1. a-HfO₂ with a surface OH coverage of 6.7 per nm², reaction InCp → In* + C5H5* (InCp = (cyclopentadienyl)indium), supercell area 1.19 nm², p_gas = 10 Pa: transition-state theory on rev-vdW-DF2//r2SCAN+rVV10 (remark: this method missed its lab check on sticking probabilities; one patch of a glass that a learned potential made; the product can fall back, so it assumes a further step that takes 1 s; with estimated vibrations) log10(r_net / s⁻¹) per site at 150 °C, competing reactions neglected -10.9, log10(r_net / s⁻¹) per site at 250 °C, competing reactions neglected -11.3, log10(r_net / s⁻¹) per site at 350 °C, competing reactions neglected -11.6, log10(r_net / s⁻¹) per site at 450 °C, competing reactions neglected -11.8